DFT results

crystal, space group, system, functional, electronic DOS in a window of about ±0.2 eV centered on the Fermi energy [states/eV per atom]
Zr-Cu-Ga compound ZrCu₂Ga, "Fm3̄m, no. 225", "(110)-oriented surface, 4.3 Å thick layer", HISS, 0.569
Mo-Rh-Al compound MoRh₂Al, "P4/mmm, no. 123", "(110)-oriented surface, 7.9 Å thick layer", HSE06, 0.474